DFT results

DFT (r2SCAN) run on tetragonal BaSrMg₂Bi₄ [#107], (100) facet, 4.6 Å slab finished: VBM depth below vacuum = 4.09 eV